{"formula": "monoclinic Tl2Ag2Se3S", "sg": "C2, monoclinic", "xc": "r²SCAN+rVV10", "unsigned quadrupole coupling constant (QCC) of S [MHz]": 14.0, "highest NQR transition frequency for S [MHz]": 7.58}
{"formula": "tetragonal IrPdZnGa", "sg": "P4mm, tetragonal", "xc": "r2SCAN", "ħω_p [eV]": 5.64, "root mean square (RMS) electron velocity on the Fermi surface [×10⁵ m/s]": 8.60, "ρ_0 × λ [×10⁻¹⁶ Ω m²]": 14.4, "ħω_p,min [eV]": 4.96, "maximum plasma frequency [eV]": 5.95, "ρλ product along the best axis [×10⁻¹⁶ Ω m²]": 12.9}
{"formula": "monoclinic Mg(IO3)2·4H2O", "sg": "P2_1/c, monoclinic", "xc": "r²SCAN+rVV10", "minimum hydrogen–oxygen bond distance d_min [Å]": 0.98, "minimum iodine–oxygen bond distance d_min [Å]": 1.81, "minimum magnesium–oxygen bond distance d_min [Å]": 2.01}
{"formula": "cubic YTi2Al20", "sg": "Fd-3m, cubic", "xc": "r2SCAN", "orbital-resolved DOS at E_F for Y 4d (eV⁻¹ per Y atom)": 0.36, "orbital-resolved DOS at E_F for Ti 3d (eV⁻¹ per Ti atom)": 0.50, "orbital-resolved DOS at E_F for Al 3p (eV⁻¹ per Al atom)": 0.18}
{"formula": "tetragonal FeNi12Sn3", "sg": "P4/mmm, tetragonal", "xc": "r2SCAN", "V_zz at the Fe nucleus [×10²¹ V/m²]": 0.75, "quadrupole asymmetry parameter for iron": 0.00}
{"formula": "trigonal boric acid", "sg": "P3_2, trigonal", "xc": "r²SCAN+rVV10", "minimum hydrogen–oxygen bond distance d_min [Å]": 0.99, "minimum boron–oxygen bond distance d_min [Å]": 1.37}
{"formula": "Na2CuSbS3", "sg": "P21/c", "xc": "r2SCAN", "CBM effective mass [mₑ]": 0.35}
{"formula": "Y2Pd4P3", "sg": "I-4m2", "xc": "r2SCAN", "interband ε_2 at 3 eV": 12, "interband ε_2 at 5 eV": 6.9}
{"formula": "hexagonal YNi6Si4", "sg": "P-6m2, hexagonal", "xc": "r2SCAN", "minimum nickel–silicon bond distance d_min [Å]": 2.28, "minimum yttrium–silicon bond distance d_min [Å]": 2.90}
{"formula": "triclinic C13H20ClN3O2", "sg": "P-1, triclinic", "xc": "r²SCAN + SOC", "valence-band spin splitting [meV]": 0.00, "valence-band spin-splitting constant [eV Å]": 0.00, "conduction-band spin splitting [meV]": 0.00, "conduction-band spin-splitting coefficient α [eV Å]": 0.00}
{"formula": "monoclinic HfPd5Pt6", "sg": "P2/m, monoclinic", "xc": "r2SCAN", "elastic shear modulus [GPa]": 70.2, "Young's modulus [GPa]": 191, "negative ratio of transverse to axial strain": 0.36, "volumetric mass density [g/cc]": 16.9, "bulk modulus −V(∂P/∂V) [GPa]": 225, "universal anisotropy index A^U": 0.76}
{"formula": "monoclinic LiZr5P6", "sg": "C2/m, monoclinic", "xc": "r2SCAN", "product of resistivity and electron mean free path along the least favourable axis [×10⁻¹⁶ Ω m²]": 19.7}